First-principles data

## m-HfO₂(010) between Mo(110) electrodes, Hf atom (bonded to 6 O at 1.99 to 2.63 Å; bonded to the added O; 2.5 Å into the monoclinic HfO2(010) from the electrode's outer plane) at interstitial O (1.5 Å outside the electrode's outer plane) in a stack
PBEsol ΔSCF on r2SCAN geometries results
remark: atoms' shifts narrowly missed their lab check; one small model of the interface; a final state screened by an electron from the metal, up to 1 eV under the poorly screened one; the oxide's binding energies are probably too high
shift in Hf 4f core-electron binding energy (CEBE) on going from HfF₄ gas (vacuum-level zero) to the solid (Fermi-level zero): -8.68 eV

## HfO₂ (amorphous) contacted on both sides by TiN(001), Hf atom (bonded to 2 N at 2.01 to 2.15 Å and 4 O at 2.08 to 2.25 Å; bonded to the added N; 2.2 Å into the amorphous HfO2 from the electrode's outer plane) at N on O's site (2.4 Å into the amorphous HfO2 from the electrode's outer plane) in a stack
LAK ΔSCF on r2SCAN geometries results
remark: atoms' shifts narrowly missed their lab check; one small model of the interface; the stack has a lower, rebuilt form; includes a wider rearrangement of the stack; a final state screened by an electron from the metal, up to 1 eV under the poorly screened one; the oxide's binding energies are probably too high
shift in Hf 4f core-electron binding energy (CEBE) on going from HfF₄ gas (vacuum-level zero) to the solid (Fermi-level zero): -9.42 eV